DFT results

formula & space group & case & theory & remark & γ_surf [J/m²] \\
\hline
AgHgSbSe2 & P21/m, monoclinic & (110) surface plane & r²SCAN+rVV10 & perhaps lowered by a distortion & 0.23 \\